HSE gives an added C atom (bonded to 2 O at 1.34 Å and 1 Si at 1.82 Å; 1.2 Å into the amorphous SiO2 from the interface) at interstitial C (charge -1; spin moment 1 μB; 1.2 Å into the amorphous SiO2 from the interface) in a stack of SiO2 film on (1-100)-oriented 4H-SiC (remark: one small model of the interface) a ground-state IAO charge of C of 0.00 e.